DFT results

Formula; Space group; System; Method; Remark; Surface energy [J/m²]; experiment
RuCuAl4; P4/mmm, #123; (101) surface plane, 10.0 Å film; DFT-PBE; doubtful: it includes the strain energy of another functional's geometry; 1.22; -
FePtNi; P3m1, #156; (11-20) surface plane, 6.6 Å film; DFT-PBEsol; -; 2.33; -
AuBiTe4; P2/m, #10; (100) surface plane, 5.9 Å film; DFT-PBEsol; -; 0.36; -
hcp palladium; P6_3/mmc, #194; (0001) surface plane, 11.4 Å film; DFT (r2SCAN); doubtful: it includes the strain energy of another functional's geometry; 1.38; Pd (fcc, Fm-3m): mean surface energy 2.1 J/m²
InGa2Al2As5; R3m, #160; (11-20) surface plane, 4.1 Å film; DFT-PBEsol; -; 0.56; -
CdSnO3 (cadmium metastannate); Pnma, #62; (001) surface plane, 8.3 Å film; DFT-PBE; -; 1.01; -
Pb6S5Se; P-3m1, #164; (10-10) surface plane, 11.1 Å film; LAK; doubtful: it includes the strain energy of another functional's geometry; 0.41; -
Sr3P4; Fdd2; (010) surface, 4.3 Å film; optB88-vdW; doubtful: it includes the strain energy of another functional's geometry; 0.71; -
zinc-blende AlP; F-43m; (110) surface, 5.8 Å film; DFT-PBE; -; 0.95; -
In2PAs; Pmn21; (100) surface, 8.6 Å film; PET-OMat-S (machine-learned potential); -; 0.50; -
CoTe2 (cobalt ditelluride); Pnnm, #58; (010) surface plane, 15.5 Å film; DFT-PBEsol; -; 0.47; -
TiS; P-6m2; (11-20) surface, 11.4 Å film; DFT-PBEsol; doubtful: it includes the strain energy of another functional's geometry; 1.93; -
WMo2CrN4; P-3m1, #164; (11-20) surface plane, 5.6 Å film; PET-OMat-S (machine-learned potential); -; 1.91; -
Tl2VCS; P-6m2, #187; (11-20) surface plane, 6.8 Å film; r²SCAN+rVV10; doubtful: it includes the strain energy of another functional's geometry; 0.49; -
Pb2SSe; P4/nmm; (100) surface, 8.6 Å film; DFT-PBEsol; -; 0.33; -
WSiC2; P3m1, #156; (11-20) surface plane, 6.2 Å film; DFT-PBEsol; doubtful: it includes the strain energy of another functional's geometry; 2.21; -
MnAu2; I4/mmm, #139; (001) surface plane, 8.7 Å film; DFT (r2SCAN); doubtful: it includes the strain energy of another functional's geometry; 1.30; -
B2AsSb; P3m1, #156; (11-20) surface plane, 3.6 Å film; DFT-PBE; -; 0.79; -
PtNiSi; F-43m, #216; (110) surface plane, 5.8 Å film; MACE-MPA-0 (machine-learned potential); -; 1.49; -
TaW; Cmme, #67; (010) surface plane, 4.6 Å film; EAM (force field); -; 2.23; -
In2CO; R3m, #160; (11-20) surface plane, 5.5 Å film; r²SCAN+D3(BJ)-ATM; doubtful: it includes the strain energy of another functional's geometry; 1.20; -
Cu (copper); -; (111) surface plane, 12.6 Å film; PBE+D3; -; 2.17; Cu (Fm-3m): mean surface energy 1.725 J/m² (crystal-vapor)
GaP (gallium(III) phosphide); -; (110) surface plane, 9.6 Å film; DFT (LDA); -; 1.02; surface energy 1.9 J/m² (zinc-blende, (110) face)
Si3C; P3m1, #156; (11-20) surface plane, 10.1 Å film; Tersoff (force field); -; 0.79; -
Bi2O2Te (bismuth oxytelluride); I4/mmm, #139; (101) surface plane, 3.8 Å film; DFT-PBE; -; 0.32; -
PtNiAl2; Pmmm, #47; (110) surface plane, 10.6 Å film; DFT-PBE; -; 1.24; -
vanadium dioxide(R); -; (100) surface plane, 4.5 Å film; r²SCAN+rVV10; doubtful: it includes the strain energy of another functional's geometry; 1.12; -
B1 titanium monocarbide; -; (001) surface plane, 6.4 Å film; PET-MAD-S 1.6 (machine-learned potential); -; 1.97; TiC (Fm-3m): mean surface energy 1.19 J/m² (face)
ScTaPd2Sn2; R3m, #160; (11-20) surface plane, 4.5 Å film; MACE-MPA-0 (machine-learned potential); -; 1.20; -
titania(B); -; (100) surface plane, 17.3 Å film; SevenNet-0 (machine-learned potential); -; 0.72; TiO2 (rutile, P42/mnm): mean surface energy 2.2 J/m² (calorimetry)
LiCuPb; P6_3/mmc, #194; (11-20) surface plane, 7.0 Å film; PET-OMAD-S (machine-learned potential); -; 0.67; -
chalcopyrite MgSnP2; -; (110) surface plane, 8.4 Å film; SevenNet-0+D3(BJ) (machine-learned potential); -; 0.83; -